Computed values

Crystal & Symmetry & System & Functional & Remark & Result \\
\hline
Ti$_{5}$AlI$_{2}$ & #139 & 2D slab, layer count 2 & LDA & - & work function 3.91 eV \\
ThSb & #225 & (001) facet, 18.9 Å slab & LDA & - & work function 3.72 eV \\
Sr$_{3}$P$_{4}$ & #43 & (010) facet, 12.9 Å slab & HSE06 & - & calculated minimum direct energy gap 1.577 eV \\
NaCl-type RbH & - & v$_{Rb}^{0}$ defect, supercell of 32 atoms & r²SCAN & - & net spin magnetisation per cell 0.998 μB; largest on-site spin moment 0.045 μB \\
hexagonal ZnTiO$_{3}$ & - & (0001) facet, 4.6 Å slab & HSEsol & - & electron affinity (EA) 2.45 eV \\
Ni$_{2}$In$_{3}$ & - & (0001) slab, roughly 11 Å in thickness, outermost In sites occupied by Al & PBEsol & - & average nearest-neighbour interatomic distance 2.511 Å; thickness excluding van der Waals radii 8.403 Å; substituent–host nearest-neighbor distance in the film 2.380 Å \\
ZrHfO$_{4}$ & #119 & - & PBE & - & cell length a 4.018 Å; lattice constant c 10.68 Å; mass density 6.428 g/cm3; average nearest-neighbour interatomic distance 2.075 Å; shortest interatomic distance d$_{min}$ 2.070 Å \\
NbVO$_{5}$ & #9 & Va$_{O}^{0}$ defect (site 4 of 5), supercell of 28 atoms & PBE & - & average nearest-neighbor outward relaxation at the defect site 0.146 Å; maximum host-atom displacement 0.291 Å \\
GeSb$_{2}$Se$_{2}$Te$_{2}$ & - & Ge$_{Sb}^{0}$ defect (next to 6 Te) in a sheet, supercell of 28 atoms & RPBE & doubtful & work function 5.58 eV \\
K$_{2}$ZrO$_{3}$ & #62 & He$_{i}^{0}$ defect, 24 atoms per supercell, pure elements as reference & SevenNet-l3i5 (machine-learned potential) & - & ΔE$_{f}$ 0.39 eV \\
delta-MoN & #186 & O$_{N}$ defect (site 2 of 2), site fraction 1/16 & PBEsol & - & energy of substitution -1.05 eV \\
Ca$_{2}$N & - & (11-20) slab, roughly 9 Å in thickness, outermost Ca sites occupied by Ba & PBEsol & doubtful & substituent–host nearest-neighbor distance in the film 2.400 Å \\
CdSnO$_{3}$ & #155 & Bi$_{Sn}$ defect, site fraction 1/6 & PBEsol & - & cell length a 5.606 Å; lattice constant c 14.52 Å; ⟨d⟩ from the doped site to its 6 NNs 2.240 Å; per-atom volume change ΔV/V$_{0}$ 2.007 % \\
MoSTe & #164 & 2D slab, layer count 5 & optB88-vdW & doubtful: the gap is so narrow that the bands may be crossed or inverted & calculated minimum direct energy gap 1.306 eV \\
Ga$_{2}$AlPAs$_{2}$ & #44 & - & PBE & - & cell length a 4.005 Å; lattice parameter b 12.01 Å; lattice constant c 5.658 Å; mass density 4.236 g/cm3; average nearest-neighbour interatomic distance 2.423 Å; shortest interatomic distance d$_{min}$ 2.394 Å \\
2H-WTe$_{2}$ & #194 & 2D slab, layer count 3 & vdW-DF2 & doubtful & reciprocal of the direction-averaged inverse hole effective mass 1.444 m_e \\
SnSiO$_{4}$ & #113 & (100) facet, 8.9 Å slab & PBE+D3 & - & electron affinity (EA) 5.62 eV \\
pyrite-type PdSe$_{2}$ & - & Cl$_{Se}$ defect, doped with 12.5% chlorine & PBE & - & N(E) within ~0.4 eV of E$_{F}$ 0.545 states/eV per atom \\
full-Heusler TiFe$_{2}$Sn & - & (110) facet, 10.5 Å slab & r²SCAN & doubtful & N(E) within ~0.2 eV of E$_{F}$ 0.689 states/eV per atom \\
Ba$_{2}$TiMnSb$_{4}$ & #119 & (100) facet, 11.1 Å slab & PBE & doubtful & calculated band gap 0.00 eV \\
Li3Ga2AlS6 & C2/m & - & PBEsol & - & average distance from S to its 6 nearest neighbors 2.522 Å \\
Zn$_{2}$SSe & #160 & v$_{Zn}^{0}$ defect (next to 3 S and 1 Se), supercell of 28 atoms & LDA & - & largest on-site spin moment 0.000 μB \\
AlB$_{2}$N$_{3}$ & #156 & (11-20) facet, 8.2 Å slab & revPBE+D3(BJ) & - & IP 5.12 eV \\
CoCuAl$_{2}$ & #31 & - & MACE-MPA-0 (machine-learned potential) & - & heat of formation -0.34 eV/atom \\